Simulation summary

r2SCAN+rVV10 predicts that the reaction [C4H9S]* + Hf(NMe2)4 → NMe2* + [C4H9S]Hf(NMe2)3 (Hf(NMe2)4 = tetrakis(dimethylamido)hafnium) at a full inhibitor layer of butanethiol (bound by BuSH → C4H9S* + H*; 0.7 per nm²) on a-SiO2 in the dried state (surface concentration of free OH: 1.4/nm²) with Si sites that are strained and exposed (1.45 nm² cell) (remark: not checked against measurements; an unconfirmed saddle; one patch of a glass that a learned potential made; the slab has a lower form) has an apparent activation energy relative to the separated reactants of -0.48 eV and an E_a from the adsorbed state of 1.67 eV.